Simulation summary

rev-vdW-DF2 gives the Ru(acac)(CO)2 surface species (acac = 2,4-pentanedionate) on (10-15)-oriented Ru (acac: acetylacetonate) (remark: some starts fell apart, so it may be short-lived) a minimum Ru-Ru bond length between adsorbate and surface of 2.66 Å, a minimum adsorbate–surface C–Ru distance of 2.07 Å, a minimum adsorbate–surface O–Ru distance of 1.96 Å, a longest intra-adsorbate C-C bond length of 1.51 Å, a maximum C-O bond length within the adsorbate of 1.35 Å and a Ru–O bond distance in the adsorbate of 2.17 Å.